DFT results

At the r²SCAN level, CaGdNi$_2$P$_2$ in P6$_3$/mmc, hexagonal shows a ρλ along the worst axis of 179 ×10⁻¹⁶ Ω m² and a transport spin polarisation of 3 %.
According to r2SCAN+U, Ba$_2$Cs$_2$NpO$_6$ in C2/m, monoclinic has an absolute value of eQV_zz/h at the barium nucleus of 102 MHz and a max. NQR freq. (Ba) of 52.5 MHz.